First-principles data

P-type transport in AsCdGeP (space group No. 9) was studied in HSE06 + spin-orbit coupling, where its thermoelectric power at 300 K and a carrier density of 1e+18 cm⁻³ equals 345 μV K⁻¹, its thermoelectric power at 300 K and a carrier density of 1e+19 cm⁻³ equals 181 μV K⁻¹, its thermoelectric power at 300 K and a carrier density of 1e+20 cm⁻³ equals 95 μV K⁻¹ and its thermoelectric power at 300 K and a carrier density of 1e+21 cm⁻³ equals 42 μV K⁻¹.

Within r2SCAN, Y3ScO6 (space group Ia-3) is found to have a strongest infrared line wavenumber of 352 cm-1, a band strength A of the most intense IR absorption of 2611 km/mol, a total IR intensity of 9020 km/mol and a highest polar LO phonon frequency of 634 cm-1.

Holes in Mg2InTaO6 (space group R3) was studied in r2SCAN + spin-orbit coupling, where its thermoelectric power at 600 K and a carrier density of 1e+18 cm⁻³ equals 825 μV K⁻¹, its thermoelectric power at 600 K and a carrier density of 1e+19 cm⁻³ equals 627 μV K⁻¹, its thermoelectric power at 600 K and a carrier density of 1e+20 cm⁻³ equals 429 μV K⁻¹ and its thermoelectric power at 600 K and a carrier density of 1e+21 cm⁻³ equals 236 μV K⁻¹.

FeIn(BO3)2 (space group R-3) was studied in r2SCAN+U, where its Fe root mean square displacement (1D RMSD) at 0 K equals 0.038 Å, its In root mean square displacement (1D RMSD) at 0 K equals 0.032 Å, its B root mean square displacement (1D RMSD) at 0 K equals 0.050 Å and its O root mean square displacement (1D RMSD) at 0 K equals 0.053 Å.